Compound, Symmetry, Functional, Result
ZnCrO4, Cmcm, r²SCAN+rVV10, calculated least direct gap 2.19 eV
NiSrAsH2, "P-6m2, hexagonal", r2SCAN meta-GGA, resistivity at 300 K of a square wire 8 nm wide in r2SCAN 33.1 μΩ cm